Computed values

AlFeLa2O6 in Fm-3m, No. 225 by SevenNet-l3i5 (machine-learned potential) -> lowest zone-center optical phonon frequency (negative if imaginary) -185.8 1/cm
NiAs-type BiRh in P63/mmc, No. 194 by SevenNet-l3i5 (machine-learned potential) -> heat of formation -0.2 eV per atom
AlGaIn2N4 in I-4, No. 82, +3% shear strain between [100] and [001] by PBE+D3(BJ) -> calculated Eg 0.9 eV
AlBi2ScO6 in R3, No. 146 by SevenNet-l3i5 (machine-learned potential) -> heat of formation -2.1 eV per atom
B2 CoAl in Pm-3m by RPBE -> N(E) within ~0.2 eV of EF 0.463 states/eV per atom, avg. Fermi velocity vF 2.958 10⁵ m/s
V2GaAgO6 in P4/mmm, No. 123, on the lattice of AgInV2O6 by PBEsol -> calculated Eg 0.0 eV
Mo3W2HfN6 in P-3m1, No. 164, +0.75% biaxial strain in the (11-20) plane by PBEsol -> unit cell dimension a 2.872 Å, c-axis lattice parameter 17.28 Å, mass density 12.43 g/cm³, average nearest-neighbor distance ⟨dNN⟩ 2.176 Å, minimum first-shell distance around N 2.162 Å, longest N–X distance (X = first-shell neighbor) 2.256 Å
TiSi3O8 in P3m1, No. 156, P3m1 order with 50% unlike pairs by MACE-MPA-0+D3(BJ) (machine-learned potential) -> average volume per atom 19 Å3/atom
Fe6GeAs in R-3m, No. 166 by PBE -> N(E) within ~0.2 eV of EF 0.756 states/eV per atom, spin polarization P close to the Fermi level -4.77 %, largest on-site spin moment 2.583 μB
TiZr2O6 in Immm, at 4 GPa by PBEsol -> unit cell dimension a 3.524 Å, unit-cell parameter b 4.955 Å, c-axis lattice parameter 10.44 Å, mass density 5.943 g/cm³, average nearest-neighbor distance ⟨dNN⟩ 2.105 Å, mean bond length between the Ti site and its 8 nearest neighbours 2.100 Å
Al3Sc2YN6 in C2/m, No. 12 by PBEsol (remark: doubtful) -> average nearest-neighbor distance ⟨dNN⟩ 2.154 Å, c-axis lattice parameter 6.205 Å, angle between the a and c axes of the conventional cell 108.5 °, mean bond length between the Al site and its 6 nearest neighbours 2.197 Å
InGa2N2Sb in P3m1, No. 156 by LDA -> heat of formation -0.2 eV per atom
Mn3CuAs2 in P4mm, +2.4% uniaxial strain along [110] by PBEsol -> strain averaged over the two transverse directions -0.615 %
L10 MnGa in P4/mmm by r2SCAN -> total magnetic moment per atom 1.5 μB/atom
KCrS2 in R-3m, spins ferromagnetic by r2SCAN -> total magnetic moment per atom 0.8 μB/atom
GaIn2PAs2 in P3m1, No. 156 by PBE (remark: without LO-TO splitting) -> maximum zone-center phonon frequency (no LO-TO splitting) 334 1/cm
Ti3Hf2N5 in Immm, No. 71 by CHGNet 0.3.0 (machine-learned potential) -> average volume per atom 11 Å3/atom
wurtzite InSb by PBE -> lowest zone-center optical phonon frequency (negative if imaginary) 29.79 1/cm
W4TaGeSi9 in I4mm, No. 107 by PET-OMAD-S (machine-learned potential) -> stiffness matrix element C44 161.1 GPa
HfZrGeSiO8 in I-4, -1.6% biaxial strain in the (001) plane by PBE -> calculated Eg 4.2 eV
SbB5N6 in P-6m2, No. 187 by LDA (remark: doubtful: it includes the strain energy of another functional's geometry) -> heat of formation 0.5 eV per atom
YO in F-43m, No. 216, +1% biaxial strain in the (110) plane by PBE -> N(E) within ~0.2 eV of EF 0.775 states/eV per atom, avg. Fermi velocity vF 3.871 10⁵ m/s, E(ε) − E(0) 2.213 meV per atom, mean in-plane normal stress in the tension-positive convention 1.781 GPa
KB2C6 in Amm2, No. 38, +1.5% uniaxial strain along [010] by PBE+D3 -> N(E) within ~0.2 eV of EF 0.223 states/eV per atom
cubic AlLaO3 in Pm-3m, No. 221, -0.5% biaxial strain in the (001) plane by PBE+D3(BJ) -> E(ε) − E(0) 0.730 meV per atom, mean in-plane normal stress in the tension-positive convention -1.990 GPa
NiPdSi in F-43m, No. 216 by PW91 -> DOS at the Fermi level 0.552 states/eV per atom, avg. Fermi velocity vF 7.259 10⁵ m/s
RuPbPAs in P3m1, No. 156 by LDA -> N(E) within ~0.2 eV of EF 0.590 states/eV per atom, avg. Fermi velocity vF 4.891 10⁵ m/s
SnGe in P63mc, No. 186 by r2SCAN -> bulk modulus B 55 GPa
SnTiZr2Te8 in P2/m, No. 10, +2% uniaxial strain along [100] by LDA -> N(E) within ~0.4 eV of EF 0.445 states/eV per atom, E(ε) − E(0) 1.052 meV per atom, σ (uniaxial, tension positive) 0.683 GPa
PdCo2Fe2 in R3m, No. 160 by MACE-MPA-0 (machine-learned potential) -> Hill-averaged shear modulus GH 56.91 GPa, aggregate Young's modulus Y (VRH) 153.6 GPa, stiffness matrix element C11 299.8 GPa, stiffness matrix element C12 133.9 GPa, stiffness matrix element C13 94.05 GPa, stiffness matrix element C33 292.6 GPa
Zn4CdO5 in R3m, No. 160 by SevenNet-0 (machine-learned potential) -> lowest zone-center optical phonon frequency (negative if imaginary) 40.79 1/cm
MnSO4 in Cmcm, No. 63, +1.5% biaxial strain in the (100) plane by LDA -> total magnetic moment per atom 0.8 μB/atom
NbWAsP3 in Cm by r²SCAN+rVV10 -> N(E) within ~0.2 eV of EF 0.383 states/eV per atom